{"formula": "a Ge dangling bond (backed by three Ge) with added Cl near the interface of HfO2 on Ge(001)", "case": "0.4 Å into the Ge from interface 1, the upper (001) face of Ge against HfO2", "xc": "TASK", "remark": "one site in one model; shallow levels aren't counted; a lower structure may be missing", "charge state stable for all Fermi levels in the Ge band gap [e]": 0.00}